With DFT-r2SCAN, we obtain for Ca5Pd24Ag2Tl in Cmmm a net spin moment of 0.00 μ_B/atom.

Calculations on PdTe3 in R-3m with DFT-r2SCAN yield a net spin moment of 0.00 μ_B/atom.

Calculations on nitrogen tetroxide (N2O4) in P2_1/c with r2SCAN+rVV10 yield a net spin moment of 0.00 μ_B/atom.

Calculations on Na3Ru4O12 in P1 with DFT-r2SCAN yield a net spin moment of 0.00 μ_B/atom.

With DFT-r2SCAN, we obtain for TaNbC in P3m1 a net spin moment of 0.00 μ_B/atom.

With DFT-r2SCAN, we obtain for ThGeSe in I4/mmm a net spin moment of 0.00 μ_B/atom.

With DFT-r2SCAN, we obtain for BaSc4Os2SnGe in P4/nmm a net spin moment of 0.00 μ_B/atom.

Calculations on Ru6PdPt6Au8 in C2/m with DFT-r2SCAN yield a net spin moment of 0.00 μ_B/atom.

Calculations on ordered Ta7Te3.5Se9.5 in R3 with r2SCAN+rVV10 yield a net spin moment of 0.00 μ_B/atom.

With DFT-PBEsol, we obtain for sodium tetratitanate (Na2Ti4O9) in P-3c1 a net spin moment of 0.00 μ_B/atom.

Calculations on Y7CdGa16 in P6/mmm with DFT-r2SCAN yield a net spin moment of 0.00 μ_B/atom.

With DFT-r2SCAN, we obtain for Ta2Ru3Zn2 in I4/mmm a net spin moment of 0.00 μ_B/atom.

With DFT-r2SCAN, we obtain for Ni2TiSb in Fm-3m a net spin moment of 0.00 μ_B/atom.

With r2SCAN+rVV10, we obtain for Ca2Mg2Zn4As2Te3Se2 in R3m a net spin moment of 0.00 μ_B/atom.

Calculations on silicon monoselenide (SiSe) in Cmc2_1 with vdW-DF-cx yield a net spin moment of 0.00 μ_B/atom.

With DFT-r2SCAN, we obtain for Au2SiS3 in P-1 a net spin moment of 0.00 μ_B/atom.

Calculations on Mg3Al in Pm-3m with DFT-r2SCAN yield a net spin moment of 0.00 μ_B/atom.

Calculations on MgZrCo4 in F-43m with DFT-r2SCAN yield a net spin moment of 0.88 μ_B/atom.

Calculations on Rb8K8Na7InAl8F48 in Fm-3m with DFT-r2SCAN yield a net spin moment of 0.00 μ_B/atom.

With DFT-r2SCAN, we obtain for TiV2Tc2 in R-3m a net spin moment of 0.00 μ_B/atom.

With r2SCAN+rVV10, we obtain for ordered MgTe0.5S0.5 in Pna2_1 a net spin moment of 0.00 μ_B/atom.

Calculations on Sr16Bi8Sc6InRhO48 in P-1 with r2SCANh yield a net spin moment of 0.00 μ_B/atom.

Calculations on dolomite-type SrSn(BO3)2 in R-3 with DFT-r2SCAN yield a net spin moment of 0.00 μ_B/atom.

With DFT-r2SCAN, we obtain for NaTa2N3 in P6_3/mmc a net spin moment of 0.00 μ_B/atom.

Calculations on Fe3Pt13 in Amm2 with DFT-r2SCAN yield a net spin moment of 0.95 μ_B/atom.

Calculations on Sr3CrO5 in P4/ncc with DFT-r2SCAN yield a net spin moment of 0.00 μ_B/atom.

Calculations on LiCu2P in P6_3/mmc with rev-vdW-DF2 yield a net spin moment of 0.00 μ_B/atom.

Calculations on KNa3GeNb2TeO12 in C2/m with DFT-r2SCAN yield a net spin moment of 0.00 μ_B/atom.

Calculations on Na2Ta5N8 in P2/m with DFT-r2SCAN yield a net spin moment of 0.00 μ_B/atom.

Calculations on Zr8C7Sb2 in P-3m1 with DFT-r2SCAN yield a net spin moment of 0.00 μ_B/atom.

Calculations on NaAc3CdO6 in R-3c with DFT-r2SCAN yield a net spin moment of 0.00 μ_B/atom.

Calculations on Na2ScHf2As3S2 in I4/mmm with DFT-r2SCAN yield a net spin moment of 0.00 μ_B/atom.